1. the gas-phase ligand exchange RuH2Cl2 + SiH4 → RuH3Cl + SiH3Cl: r2SCAN-D4//ωB97X-D3(BJ) (remark: not checked against measurements; a species has a lower, rearranged form; a species is a high-lying singlet, not what would really form) H(products) − H(reactants) at 298 K 58.8 kJ mol⁻¹
2. EtOH adsorbed on α-cristobalite SiO2(101) with 4.9 NH2 per nm², non-dissociative adsorption, θ = 0.61 nm⁻²: rev-vdW-DF2//r2SCAN+rVV10 (remark: not checked against measurements; the surface is metastable, as it has a lower form) ΔE_ads (negative means binding) -0.61 eV
3. dititanium nitride [P42/mnm], S_i diffusion, S on the N site with that N atom displaced, slowest direction, in the (001) plane: r2SCAN+rVV10 + harmonic transition-state theory on rescaled r2SCAN geometries and vibrations (remark: not checked against measurements; the lowest interstitial has a host atom off its site, which may take a high barrier to reach; in the undisturbed crystal it would dissolve less, bind to vacancies more strongly and perhaps move faster; one saddle of the network is mostly a move of host atoms, with an assumed prefactor; reaching this path from the most stable site may cost more) log₁₀[D(100 °C)/(m² s⁻¹)] -45.8, log₁₀[D(400 °C)/(m² s⁻¹)] -28.4, log₁₀[D(800 °C)/(m² s⁻¹)] -20.4, apparent activation energy of the diffusion coefficient at 400 °C 2.88 eV, log₁₀[D₀/(m² s⁻¹)] at 400 °C -6.9
4. MgZnO2 [Pmc21], interstitial C, an ordered alloy: DFT (r2SCAN) shortest C–O separation, defect charge +4 1.28 Å, shortest C–O separation, defect charge +2 1.29 Å, shortest C–O separation, defect charge +1 1.23 Å, shortest C–O separation, defect charge 0 1.31 Å
5. one Zn-for-Si substitution 5.6 Å deep in ZrSi2(021) with Si termination, axis convention c < a < b: rev-vdW-DF2 height h of Zn above the top atoms of the bare surface -5.64 Å, Zn offset from the lattice site 0.15 Å, distance between Zn and the closest Si atom 2.43 Å, distance between Zn and the closest Zr atom 2.74 Å, QTAIM charge of Zn -0.54 e, largest atomic displacement in the host lattice 0.15 Å
6. amorphous ternary oxide containing indium and zinc in a mole ratio of 2 to 1, Zn atom (neighbours O at 1.92, 1.94, 1.96 and 2.09 Å; nearest metal Zn at 2.97 Å; 2.47 Å from the defect) at interstitial H (charge +1; as a hydroxyl; nearest metals Zn at 2.4 Å, Zn at 2.5 Å, Zn at 2.5 Å, In at 2.8 Å and Zn at 2.9 Å): r2SCAN ΔSCF (remark: not checked against measurements; a learned potential made the glass; without the cell's charged background, about 0.2 eV higher per unit of positive charge) ΔE_B(Zn 2p) with respect to the pristine-film Zn average 0.25 eV
7. Ga at the Σ5 (210)[001] symmetric tilt grain boundary in bcc Mo, one solute atom per 0.89 nm²: DFT (r2SCAN) (remark: not checked against measurements) E(solute at its most stable site on either fracture surface) − E(solute on a substitutional site in bulk Mo) -1.85 eV
8. sinoite (disilicon dinitride oxide), Hf_i diffusion, path: the lowest for long-range travel along one line, charge +2: hybrid DFT (HSE06) (remark: the supercell may bias an open shell's anisotropy; not checked against measurements) lowest principal value of the migration dipole tensor, P_saddle − ⟨P_ground⟩ with the ground state averaged over its orientations (positive when it dilates the lattice) -2.1 eV, middle principal value of the elastic dipole difference between the transition state and the orientational average of the ground state, positive for expansion 4.3 eV, max. principal value of the migration dipole tensor, transition state minus orientational average of the ground state (> 0 for expansion) 8.0 eV
9. wurtzite aluminum nitride [P63mc], interstitial H paired with a substitutional Sc impurity at the Al site (H_i–Sc_Al), M_tot = 0 μ_B at q = +1, M_tot = 1 μ_B at q = 0, metastable state at q = +1: hybrid DFT (HSE06) (remark: one charge is never the lowest (negative U); one vibration describes it poorly; such values missed their lab check) mean number of phonons emitted (Huang–Rhys factor) on relaxing in charge state +1 from the charge 0 geometry 18, effective phonon energy ħΩ in charge state +1, along the +1/0 configuration coordinate 210 meV, mean number of phonons emitted (Huang–Rhys factor) on relaxing in charge state 0 from the charge +1 geometry 27, effective phonon energy ħΩ in charge state 0, along the +1/0 configuration coordinate 50 meV
10. second transition state in the aqueous cleavage of the Si-Si bond of Si(OH)3-SiH2F (a cluster model of silicon) by F⁻, 3 further explicit waters, etchant at 1 mol/L, associative path; at this point: Si-Si breaks and H transfer: B3LYP-D4/C-PCM length of the Si–Si bond to the leaving group 3.297 Å, magnitude of the imaginary wavenumber 77 cm-1
11. reaction Al(C2H5)3* → Al(C2H5)2* + C2H5* on Al/Sc-terminated Al3Sc(111) precovered with 2.5 (MeCp) per nm², A = 2.03 nm²: optB88-vdW//rev-vdW-DF2 (remark: the same calculation in rev-vdW-DF2 missed its lab check on clean surfaces' barriers; the layer rearranges into a higher form than its reference, and a lower one may exist; may include a further rebuilding of the surface; any barrier to entering the layer is left out) transition-state level on the energy profile, with the gas-phase reactant as zero 0.12 eV
12. La-doped polar orthorhombic HfO2 (Pca2₁) with La on 6.25% of cation sites and charge-compensating vacancies on 1.56% of O sites, in-plane lattice fixed to the polar phase's (111) plane at 0% biaxial strain, most stable orientation of this phase, one Hf30La2O63 special quasirandom structure: DFT (LDA) (remark: not checked against measurements) energy relative to the polar orthorhombic Pca2_1 film 0.0 meV per formula unit
13. reaction Si3H8* → SiH3SiH2* + SiH3* on Si-terminated PtSi(011) (axes b < a < c) precovered with 5.1 F per nm², A = 1.58 nm²: optB88-vdW//rev-vdW-DF2 (remark: the same calculation in rev-vdW-DF2 missed its lab check on clean surfaces' barriers; the barrier may be too high, as the path starts above the reactants' lowest state; the surface itself rearranges; the layer rearranges into a higher form than its reference, and a lower one may exist) transition-state energy relative to the separately adsorbed products 3.63 eV, transition-state level on the energy profile, with the gas-phase reactant as zero 2.68 eV
14. heavily Ge-doped InAlP2 (P-4m2) with 3.12% substitution on the Al sublattice (3.4×10²⁰ cm⁻³), chemically ordered alloy, periodic neutral impurities, r2SCAN lattice of the undoped host, spin-orbit coupling neglected: DFT (r2SCAN) (remark: not checked against measurements; one dopant per cell can't show mixed charge states) ratio of free-carrier concentration in the host bands to dopant concentration 0.00
15. nickel monoaluminide [Pm-3m], strained along the (110) plane normal, no lateral cell relaxation: DFT-PBEsol (remark: not checked against measurements; in r2SCAN an instability sets in before the peak) ideal strength with lateral strains fixed at zero (first peak in true stress) 28.9 GPa, engineering strain corresponding to the ideal tensile strength 21 %
16. a-In–Ga–Zn–O with cation ratio In:Ga:Zn = 3:2:1, O atom (bonded to 3 In and 1 Ga; 3.00 Å from the defect) at an O vacancy holding one H (charge +1; as H on metal; the missing O was bonded to 1 In, 2 Ga and 1 Zn; nearest metals Ga at 1.9 Å, In at 2.4 Å, Zn at 2.5 Å, Ga at 2.6 Å and Ga at 3.5 Å): DFT (r2SCAN) (remark: such values missed their lab check; a learned potential made the glass) electric quadrupole coupling constant C_Q of the O-17 nucleus 2.64 MHz, η_Q 0.70
17. In substituting for Zr in amorphous Ni50Zr50, arithmetic mean over sites: DFT (r2SCAN) (remark: not checked against measurements; a learned potential made the glass; only 2 sites gave a value; sites were chosen for an easy hop of the host's atom) vacancy binding energy, E_b, with a neighbouring Zr vacancy (positive if attractive) -0.03 eV, energy barrier for hopping into an adjacent Zr vacancy 0.20 eV
18. amorphous Ga-Zn oxide (Ga:Zn = 1:1), O atom (neighbours Ga at 1.86 Å (which has 4 O), Ga at 1.88 Å (4 O), Ga at 1.99 Å (5 O)), defect-free, quenched sample 6, 1 eV broadening, energy scale calibrated to ZnO's measured peak: LAK with a full core hole on r2SCAN geometries (remark: not checked against measurements; a learned potential made the glass) σ_abs at the only O K-edge peak 1.24 Mb
19. cubic Sc2O3 [Ia-3], Al on Sc's site next to a vacancy of Sc, in its lowest form at each charge: hybrid DFT (HSE06) (remark: not checked against measurements) V_rel (q = 0) -4.2 Å^3
20. monoclinic zirconium dioxide, substitutional Si impurity at the Zr site paired with a substitutional C impurity at the O site (SiZr–CO), charge +3, spin 1/2, on the O site with 3 Zr at a mean 2.09 Å, about C1 symmetry, nucleus: Zr with 6 O at 2.02 to 2.26 Å and 1 C at 2.73 Å, 2.73 Å from the atom with the most spin: r2SCAN on HSE06 geometries C_Q(⁹¹Zr) 53.4 MHz, integrated spin magnetization in the atom's Voronoi volume 0.083 electrons
21. Ta on Ru's site in amorphous Ru72B28, mean over sites: RPBE on r2SCAN geometries (remark: not checked against measurements; a learned potential made the glass; some hops differ from the host atom's; only 2 sites gave a value; sites were chosen for an easy hop of the host's atom) vacancy binding energy, E_b, with a neighbouring Ru vacancy (positive if attractive) 0.19 eV
22. beta-gallium(III) oxide, substitutional Li impurity at the Ga site paired with a substitutional Al impurity at the Ga site (LiGa–AlGa), charge state -1, total spin 1/2, Ga sites with CN = 4 (avg. Ga–O 1.84 Å) and CN = 6 (avg. 2.00 Å), point group ≈ C1: hybrid DFT (HSE06) total aluminum spin population 0.00 electrons, total gallium spin population -0.02 electrons, total lithium spin population 0.00 electrons, total oxygen spin population 1.02 electrons
23. oxygen vacancy (V_O) in amorphous indium gallium zinc oxide with In:Ga:Zn = 1:4:1, mean over 3 sites with 1 In + 1 Ga + 1 Zn around the O site, Fermi level at the conduction band minimum, against ½O2: hybrid DFT (HSE06) (remark: a learned potential made the glass; not checked against measurements) defect formation energy E^f[X^q] for q = +2 4.29 eV
24. cleavage of the Si–N bond by aqueous H2F3⁻ in the Si(CH3)(OH)2-NHSiH3 cluster model of SiCN, with 3 extra explicit water molecules and 1 M etchant, via an associative route: ωB97M-V/C-PCM//B3LYP-D4 (remark: this method missed its lab check) reactant-complex free energy at 25 °C, referenced to the free reactants 19.5 kJ mol⁻¹, G_rel of the 1st TS (forming Si–F bond, 25 °C, zero at separated reactants) 66.9 kJ mol⁻¹, Gibbs energy of the addition intermediate at 25 °C measured from the isolated reactants 9.8 kJ mol⁻¹, relative Gibbs energy of the post-reaction complex (25 °C, separated reactants as zero) -23.4 kJ mol⁻¹